Simulation summary

compound & symmetry & case & functional & remark & result \\
\hline
cubic Co & Fm$\bar{3}$m, no. 225 & - & r2SCAN on rescaled PBEsol geometries & not checked against measurements & area-normalized bulk ballistic conductance G$_{bal}$/A along [110] at room temperature 1.30 ×10¹⁵ S/m² \\
clean (0001) face of Al$_2$O$_3$ in the alpha phase & - & Cl atom (in Cl3Hf; bonded to Hf) of the adsorbed product of the step HfCl4 → HfCl3* + Cl*, surface coverage 0.73 nm⁻² & r2SCAN on r2SCAN+rVV10 geometries & the product may have lower forms & ground-state Bader charge of Cl -0.58 e; final-state partial charge on Cl from Bader analysis, including the charge of the core hole 0.12 e; increase in the adsorbate's Bader electron population with the core hole (an overestimate of the charge transfer) 0.24 \\
Si(100)-(2×1), with one H on each dimer atom & - & band of the Si-H stretch of SiH bonded to three Si (2 modes per cell) at the reacting site after the step Si-H* + RuCp2 → Si-Ru(C5H5)* + CpH, 1.2 nm² cell & DFT-PBEsol & not checked against measurements; the product may have lower forms & IR intensity per cell with the field normal to the surface 22 km/mol \\
Se substituting for Te in free-standing monolayer 2H-MoTe$_2$ & - & - & DFT-HSE06 & such sites, shapes and spins missed their lab check & total spin magnetization for charge state 0 0.0 μ_B; minimum Se–Mo distance for defect charge 0 2.52 angstrom; Bader net charge on selenium in charge state 0 -0.62 e; minimum Se–Mo distance for defect charge -1 2.53 angstrom; Bader net charge on selenium in charge state -1 -0.64 e \\
interstitial boron impurity at the Σ9 (114)[1$\bar{1}$0] symmetric tilt grain boundary in body-centred cubic tungsten & - & one B per 0.21 nm² of grain boundary, 0 K tensile test along the boundary normal without Poisson contraction, 34-site bicrystal, smallest width 4.5 Å, boundary separation 13 Å, strain referenced to the pristine bicrystal length, tensile positive & RPBE & not fully relaxed & stress along the loading direction at 21.75% strain 29.6 GPa; stress along the loading direction at 22.5% strain 28.9 GPa; stress along the loading direction at 24% strain 28.6 GPa \\
bond scission of adsorbed CH$_3$NHCH$_2$ that gives CH$_3$NHCH* and H* on rhodium (111) & - & - & optB88-vdW//rev-vdW-DF2 & the same calculation in rev-vdW-DF2 missed its lab check & E$_a$ from the adsorbed reactant 0.56 eV \\
clean monoclinic HfO$_2$($\bar{1}$11) slab & - & surface Hf atom (bonded to 6 O and H, and to C of the adsorbate; 1.5 Å below the adsorbate-free surface's top heavy atom) beside intact adsorbed Hf(NEtMe)4, surface coverage 0.76 nm⁻² & HSE06 ΔSCF on r2SCAN+rVV10 geometries & its lab check passed, but had no case like this; less sure for a transition metal in a compound & E$_B$(Hf 4f7/2) − E$_B$(substrate Hf 4f7/2) 0.02 eV \\
amorphous gallium zinc oxide with an atomic Ga:Zn ratio of 1:1 & - & Zn atom (bonded to 4 O; 2.49 Å from the defect) at an O vacancy holding one H (charge +1; as H on metal; the missing O was bonded to 2 Ga and 1 Zn; nearest metals Zn at 1.9 Å, Ga at 2.1 Å, Ga at 2.2 Å, Ga at 3.2 Å and Zn at 3.2 Å) & LAK on r2SCAN geometries & such values missed their lab check; a learned potential made the glass & ⁶⁷Zn quadrupole coupling constant (C_Q) 22.6 MHz \\
gas-phase dissociative ionization e⁻ + SiH2(iPr) → SiH(iPr) + H⁺ + 2 e⁻ & - & - & B2GP-PLYP-D3(BJ)//ωB97X-D3(BJ) & not checked against measurements & thermodynamic energy threshold E$_{thr}$ at 0 K 16.47 eV \\
rutile TiO2 with 1 N for O and 1 interstitial H in 8 formula units & - & lowest arrangement found, stress-free, space group Cm & r2SCAN+rVV10 & not checked against measurements & average bond length d$_{av}$ of H 1.029 angstrom; shortest nearest-neighbour bond length at H sites 1.029 angstrom; effective co-ordination number of hydrogen 1 \\
zinc-blende InP & - & $\mathrm{As_{In}}$ defect, charge state +2, free-carrier scattering neglected, defect concentration 1 × 10²⁰ cm⁻³, T = 300 K, RTA & PBEsol (partly with r2SCAN force constants) + T-matrix and Boltzmann transport & the same calculation in r2SCAN missed its lab check on dopants that give free carriers; the defect's scattering is probably a little low & frequency below which phonons contribute 50% of κ$_L$ 1.2 THz; Λ$_{ph}$ at 50% cumulative κ$_{ph}$ 610 nm \\
gas-phase dissociative ionization e⁻ + nBuOH → nPr + CH2OH⁺ + 2 e⁻ & - & parent molecule: 1-butanol & CCSD(T)//ωB97X-D3(BJ) & - & thermodynamic energy threshold E$_{thr}$ at 0 K 11.15 eV \\
reaction MoHCp(CO)2* → MoCp(CO)2* + H* on Mo(110) & - & - & optB88-vdW//rev-vdW-DF2 & the same calculation in rev-vdW-DF2 missed its lab check & E$_a$ from the adsorbed reactant 0.06 eV \\
pseudomorphic Pt on Pd(111) & - & 3 monolayers & r2SCAN+rVV10 & the program warned about an electronic state; the slab's magnetism may be an artefact & workfunction 5.85 eV; shortest distance between the first layer and substrate Pd atoms 2.76 angstrom; atoms-in-molecules (AIM) charge per atom of the first layer -0.04 e; surface-layer spin moment per atom, magnitude, from Hirshfeld analysis 0.18 μ_B; surface d-band center vs. E$_F$, top layer -2.38 eV \\
the aqueous cleavage of the Ge-Ge bond of GeF3-GeH3 (a cluster model of germanium) by HF & - & 3 further explicit waters, etchant at 1 mol/L, associative path & ωB97M-V/SMD//B3LYP-D4 & this method missed its lab check & Gibbs free energy of the reactant complex relative to the separated reactants at 25 °C 29.4 kJ/mol; Gibbs free energy of the intermediate (adduct) relative to the separated reactants at 25 °C 17.1 kJ/mol; Gibbs energy of the second transition state relative to the separated reactants (Ge-O forms, Ge-Ge breaks and H transfer, 25 °C) 185.6 kJ/mol; ΔG of the product complex vs. separated reactants (25 °C) 23.0 kJ/mol \\
amorphous In-Ga-Zn oxide (In:Ga:Zn = 2:1:2) & - & In atom (neighbours O at 2.09, 2.12, 2.20, 2.21 and 2.25 Å; nearest metal In at 3.09 Å; 2.49 Å from the defect) at an O vacancy holding two H (charge +1; as two H on metals; the missing O was bonded to 3 In and 1 Zn; nearest metals In at 2.0 Å, Zn at 2.1 Å, In at 2.3 Å, In at 2.5 Å and Zn at 3.6 Å) & DFT-r2SCAN & a learned potential made the glass; the structure isn't a minimum in HSE06; this form is never the stable one in HSE06 & l = 0 component of the spin population in the atom's PAW augmentation sphere -0.002 electrons; atomic p spin population (PAW sphere) -0.001 electrons; d-projected spin population within the atomic PAW sphere 0.002 electrons \\